Simulation summary

According to WC, Sc3CoIn2 (space group P4/mmm, no. 123) (at 10 GPa) (remark: doubtful) has a largest spin moment on one atom of 0.550 μB. At the DFT-r2SCAN level, HgMn6Se7 (space group I-4m2, no. 119) shows a largest spin moment on one atom of 4.494 μB. At the DFT-HSE06 level, NiBiO4 (space group I41md) shows a largest spin moment on one atom of 1.088 μB. According to DFT-HSE06, K2MnGeF6 (space group R-3, no. 148) ((0001) plane strained biaxially by +1%) has a largest spin moment on one atom of 4.636 μB, an energy relative to the unstrained cell of 0.789 meV/atom and a mean in-plane stress, positive in tension of 0.967 GPa.